DFT results

Compound & Functional & Density of states within about 0.2 eV of the Fermi level [states/eV per atom] \\
\hline
orthorhombic PtSi & r²SCAN & 0.229 \\